Crystal	Symmetry	System	Theory	Remark	Result
hydroxylated (1̄11) face of monoclinic-phase HfO₂ bearing 2.3 terminal and 2.3 bridging OH groups per square nanometer	-	surface O atom (bonded to H and Hf, and to Cu of the adsorbate; 0.1 Å above the adsorbate-free surface's top heavy atom) beside the adsorbed product of the step O-H* + Cu(hfac)(vtms) → O-Cu(vtms)* + Hhfac (vtms = vinyltrimethylsilane), surface coverage 0.76 nm⁻²	r2SCAN on r2SCAN+rVV10 geometries	the product may have lower forms	Bader atomic charge q(O) in the electronic ground state -1.27 e; Q_Bader of O (final state, incl. core-hole charge) -0.81 e
alpha-aluminum oxide	R3̄c, No. 167	oxygen-site vacancy complexed with substitutional hafnium on the aluminum site, charge state +1	DFT (r2SCAN)	the vacancy's electrons may be shared out unevenly	Bader effective charge of an individual O atom at a distance of 3.3 Å from the defect center -1.70 e
hydroxylated (0001) surface of hexagonal La₂O₃ with 10.0 OH groups per nm²	-	surface O atom (bonded to H and 3 La; donating an H bond to S; 0.7 Å below the adsorbate-free surface's top heavy atom) beside reacted H2S (split into SH (on La) and H (on O)), surface coverage 0.83 nm⁻²	r2SCAN on r2SCAN+rVV10 geometries	one of several forms of this termination; the surface is metastable, as it has a lower form; other products may be lower	Bader atomic charge q(O) in the electronic ground state -1.40 e
SiO₂ (amorphous, 4.1 surface OH per nm²)	-	surface O atom (bonded to Si, and to Nb of the adsorbate; level with the adsorbate-free surface's top heavy atom; one of 2 alike) beside the adsorbed product of the step O-H* + O-NbCl4* → (O)2NbCl3* + HCl (earlier: NbCl5 binds at O-H and loses Cl as HCl), surface coverage 0.69 nm⁻²	r2SCAN on r2SCAN+rVV10 geometries	one small patch, and a learned potential made the glass; the surface is metastable, as it has a lower form; the product may have lower forms	Bader atomic charge q(O) in the electronic ground state -1.33 e; Q_Bader of O (final state, incl. core-hole charge) -0.81 e; max–min spread in initial-state O 1s chemical shifts among like atoms 0.30 eV